Simulation summary

Crystal; Case; Theory; Remark; Result
surface reaction CHCN* → CHC* + N* over θ-CuAl2(101) (Al/Cu termination); -; optB88-vdW//rev-vdW-DF2; "not checked against measurements; the surface itself rearranges"; reaction energy relative to isolated adsorbed species, without coadsorbate interactions -0.16 eV
otherwise clean AlN(11-20) surface; reaction Cl* + H* → HCl(g) (recombinative desorption) at two bonded surface atoms (Al-Cl and N-H), computational cell spanning 1.07 nm^2; HSE06-D3(BJ)//r²SCAN+rVV10; not checked against measurements; reaction energy ΔE with the products at infinite separation 2.71 eV
the reaction CH3CCHC(CH3)O* → CH3CCHCCH3* + O* on Al-terminated Ni2Al3(10-11); -; optB88-vdW//rev-vdW-DF2; not checked against measurements; reaction energy relative to isolated adsorbed species, without coadsorbate interactions -1.63 eV
reaction RuCl4* + Si* → RuCl3* + SiCl* on Ru/Si-terminated CsCl-type RuSi(110) precovered with 14.4 Si per nm²; periodic surface cell of 0.97 square nanometres; optB88-vdW//rev-vdW-DF2; "this method puts whole depositions too far uphill; the surface itself rearranges; an adsorbed state may be short-lived; the layer rearranges into a higher form than its reference, and a lower one may exist"; reaction energy relative to isolated adsorbed species, without coadsorbate interactions -1.71 eV
bare β-Ga2O3(010); reaction TiCl4 → TiCl3* + Cl* (dissociative adsorption), 1.37 nm² simulation cell; ωB97M-V//r²SCAN+rVV10; "not checked against measurements; other bonds change too"; reaction energy with the separated reactants as the zero of energy, to the product -4.04 eV
ZrF4(100) in the β phase; ligand transfer F* + Al(C2H5)3 → C2H5* + AlF(C2H5)2, which hands C2H5 to a top Zr atom (originally bonded to 6 F), in-plane supercell area: 1.54 nm2; RPBE//r²SCAN+rVV10; "not checked against measurements; the product has a lower form"; "ΔEr from isolated reactants to desorbed products 1.00 eV; energy of the desorbed gaseous product relative to its adsorbed state 0.62 eV"
CH3CH2OH* decomposition to CH3CH2O* + H* over Rh(111) in the presence of coadsorbed ethylcyclopentadienyl (EtCp) at 1.9 nm⁻²; periodic surface cell of 1.57 square nanometres; rev-vdW-DF2; not checked against measurements; reaction energy relative to isolated adsorbed species, without coadsorbate interactions -0.17 eV
reaction Mo((CH3)3CN)(N(CH3)2)* → Mo((CH3)3CN)* + N(CH3)2* on Mo/Si-terminated tetragonal MoSi2(110); -; RPBE//rev-vdW-DF2; this method puts whole depositions too far uphill; reaction energy relative to isolated adsorbed species, without coadsorbate interactions 1.04 eV
amorphous SiOₓ with x = 1.5 (modelled as Si44O66); reaction Si-O + H2 → Si-H + H-O of one molecule with one Si-O bond, at one 1.6 Å bond picked as typical, with the attacked Si bonded to 4 O, and the leaving O to 2 Si at an angle of 156° to the bond; PBE0-D3(BJ) on r²SCAN+rVV10 geometries; "the same calculation in r2SCAN+rVV10 missed its lab check on reaction energies; the glass is a bond-switching model; the attacked bond doesn't fully break"; ΔEr with respect to the isolated gas molecule and the empty glass host (exothermic if < 0) 1.46 eV
NH2-terminated α-cristobalite SiO2(101) at 4.9 NH2 nm⁻²; etch step (*O)3SiF + HF(g) + H2O(g) → (*O)2SiF2 + *OH + H2O(g) (HF breaking the Si-O back bond, with H2O as the proton's relay), lateral cell size: 1.63 nm²; HSE06-D3(BJ)//r²SCAN+rVV10 with a ωB97M-V cluster correction; "not checked against measurements; the surface is metastable, as it has a lower form"; "relative energy of the separated products (separated reactants = 0) 0.11 eV; ΔE (separated reactants → adsorbed products) -0.34 eV"
Al(CH3)2* + ZrF4* → Al(CH3)2F* + ZrF3* on the Al-terminated D023 ZrAl3(110) surface; -; optB88-vdW//rev-vdW-DF2; this method puts whole depositions too far uphill; reaction energy relative to isolated adsorbed species, without coadsorbate interactions 0.44 eV
(110)-oriented silicon in which every top surface atom carries one H atom; etch step (*Si)(*SiH)2Si• + IF5(g) → (*Si)(*SiH)2SiF + IF4(g) (the dangling bond taking F from IF5), lateral cell size: 1.25 nm²; r²SCAN+rVV10; "not checked against measurements; a state is metallic, and so sensitive to the k-mesh"; "ΔE (separated reactants → adsorbed products) -2.21 eV; energy required to desorb the volatile reaction product 0.52 eV"
surface reaction cyclo[CCH(O)CH2CH2CCHCH2CH2](ads) → cyclo[CCCH2CH2CCH(O)CH2CH2](ads) + H(ads) on Ir(100); -; optB88-vdW//rev-vdW-DF2; not checked against measurements; reaction energy relative to isolated adsorbed species, without coadsorbate interactions -0.42 eV
CH3NHCH* → CH3NHC* + H* on Co/Si-terminated CoSi2(110); -; rev-vdW-DF2; not checked against measurements; reaction energy relative to isolated adsorbed species, without coadsorbate interactions 0.45 eV
CHNH2(ads) → CNH2(ads) + H(ads) on the Pt(111) surface; -; optB88-vdW//rev-vdW-DF2; not checked against measurements; reaction energy relative to isolated adsorbed species, without coadsorbate interactions -0.35 eV
a-In2O3; reaction In-O + H2S → In-SH + H-O of one molecule with one In-O bond, single typical site: bond length 2.15 Å, In under attack with 6 O neighbors, departing O with 3 In neighbors and angles to the bond of 90° and 119°; PBE0-D3(BJ) on r²SCAN+rVV10 geometries; "the same calculation in r2SCAN+rVV10 missed its lab check on reaction energies; a learned potential made the glass; other bonds change too; the search is unsure in glasses with a metal; the molecule falls apart with no barrier"; ΔEr with respect to the isolated gas molecule and the empty glass host (exothermic if < 0) 1.23 eV